Formula & Symmetry & Case & Method & E$_{g}$ used (HSE06+SOC, < 0 for band overlap) [eV] \\
\hline
RbCuH$_{2}$ & C2/c, monoclinic & temperature: 600, bands: hse06, doping: 21 & r2SCAN's bands fitted to HSE06's (with spin-orbit coupling) & 2.47 \\